DFT results

Within PET-OMAD-S (machine-learned potential), RhZn5Ti2 (I4/mmm, No. 139) (remark: doubtful: the cell and its end members may not have kept one structure) is found to have a ΔE_mix vs. Pm-3m TiRh3 and Pm-3m TiZn3 of 18.08 meV/atom.